Crystal, Space group, Case, observed, Theory, Result
Zn5SSe2Te2, I-4m2, "(100) surface, 4.1 Å film", -, PBEsol, calculated smallest valence-to-conduction band gap at the same k-point 1.770 eV
Li1 Rb1 Se1, P4/nmm, "(100)-oriented surface, 6.8 Å film", -, HSE06, calculated smallest valence-to-conduction band gap at the same k-point 2.802 eV
Al2 As1 B2 N3, Cm, "(010)-oriented surface, 5.3 Å film", -, HSE12s+SOC, calculated smallest valence-to-conduction band gap at the same k-point 2.643 eV
I2 S1 Sb2 Se1, Pm, "nanosheet, 3 layers", -, HSE06+D3(BJ), calculated smallest valence-to-conduction band gap at the same k-point 1.744 eV; reciprocal of the direction-averaged inverse hole effective mass 1.100 m_e
Ba1 Cd2 Cs2 Te4, C2/m, "(010)-oriented surface, 4.7 Å film", -, PBEsol+D3(BJ), calculated smallest valence-to-conduction band gap at the same k-point 2.019 eV
As2 Ga3 P1, Cmc21, -, -, HSE06, calculated smallest valence-to-conduction band gap at the same k-point 1.535 eV
Al1 N5 Sc2 Y2, C2/m, -, -, HSE06, calculated smallest valence-to-conduction band gap at the same k-point 2.206 eV
Cd1 Cu2 S2 Si1 Te2, Fmm2, "(110)-oriented surface, 11.5 Å film", -, HSEsol, calculated smallest valence-to-conduction band gap at the same k-point 1.949 eV
InAl4PAs4, Cm, "(010) surface, 6.1 Å film", -, LDA, calculated smallest valence-to-conduction band gap at the same k-point 0.632 eV
CdAs2, P41212, "(001) surface, 5.1 Å film", -, TASK, calculated smallest valence-to-conduction band gap at the same k-point 2.188 eV
Be1 Na1 Sb1, P63/mmc, "(11-20)-oriented surface, 6.2 Å film", -, PBEsol, calculated smallest valence-to-conduction band gap at the same k-point 1.131 eV
TlI3, Pnma, -, -, HSE12, calculated smallest valence-to-conduction band gap at the same k-point 2.942 eV
C1 F2 N2 Sr2, P-3m1, "(10-11)-oriented surface, 9.6 Å film", -, HSE06, calculated smallest valence-to-conduction band gap at the same k-point 4.478 eV
alumina (Al2O3), P63/mmc, -, "Al2O3 (corundum, R-3c): band gap 9.1 eV (300 K, normal-incidence specular reflectance)", HSE06, calculated smallest valence-to-conduction band gap at the same k-point 6.254 eV
thallium hexafluorogermanate (Tl2GeF6), P-3m1, -, -, HSE12, calculated smallest valence-to-conduction band gap at the same k-point 6.348 eV
wolframite InTaO4, P2/c, -, -, HSEsol, calculated smallest valence-to-conduction band gap at the same k-point 5.403 eV
K2HOCl, P21/m, "(100) surface, 12.1 Å film", -, HISS, calculated smallest valence-to-conduction band gap at the same k-point 5.681 eV
Ba3 Po1 Se2, P-3m1, "(10-10)-oriented surface, 12.3 Å film", -, HISS+SOC, calculated smallest valence-to-conduction band gap at the same k-point 1.800 eV
Cs1 La2 O4 Rb1, P-6m2, -, -, HSE06, calculated smallest valence-to-conduction band gap at the same k-point 4.481 eV
half-Heusler LuPtSb, F-43m, "(110)-oriented surface, 11.4 Å film", -, HSE06, calculated smallest valence-to-conduction band gap at the same k-point 0.230 eV
lead dioxide (PbO2), -, "(110)-oriented film, about 9 Å thick, with Se for the outermost O", -, PBEsol, calculated smallest valence-to-conduction band gap at the same k-point 0.571 eV
HgZnSSe, P2221, "(110) surface, 12.2 Å film", -, HSE06, calculated smallest valence-to-conduction band gap at the same k-point 1.903 eV
F2 O6 P2 Sn1, P-3, -, -, HSE06+D3, calculated smallest valence-to-conduction band gap at the same k-point 6.928 eV
Ba1 In2 Te4, I422, -, -, LDA, calculated smallest valence-to-conduction band gap at the same k-point 1.084 eV
Hf3 Pt1 S8, P2/m, "nanosheet, 2 layers", -, HSE12, calculated smallest valence-to-conduction band gap at the same k-point 2.375 eV; reciprocal of the direction-averaged inverse hole effective mass 0.374 m_e
strontium metatantalate (SrTa2O6), P-31m, "(10-11)-oriented surface, 10.4 Å film", "bulk SrTa2O6 (orthorhombic, Pnma): band gap 4.4 eV", HSEsol+SOC, calculated smallest valence-to-conduction band gap at the same k-point 6.004 eV
Mo1 S1 Se3 W1, Pmc21, -, -, HSE06+D3, calculated smallest valence-to-conduction band gap at the same k-point 1.846 eV
Ir1 Si1 Te1, P21/c, "(010)-oriented surface, 12.5 Å film", -, HSE06, calculated smallest valence-to-conduction band gap at the same k-point 0.678 eV
ordered Ba0.5Sr0.5Cl2, R-3m, "(11-20)-oriented surface, 7.5 Å film", -, PBEsol+D3(BJ), calculated smallest valence-to-conduction band gap at the same k-point 4.424 eV
Sr2CuO2Br, R-3m, "(11-20) surface, 6.0 Å film", -, HSE06, calculated smallest valence-to-conduction band gap at the same k-point 2.747 eV
Sr3SeTe2, Immm, "(001) surface, 13.8 Å film", -, r2SCAN, calculated smallest valence-to-conduction band gap at the same k-point 1.975 eV
Br6 Cd1 Sb1 Tl1, P312, "(11-20)-oriented surface, 14.3 Å film", -, HSE06, calculated smallest valence-to-conduction band gap at the same k-point 3.751 eV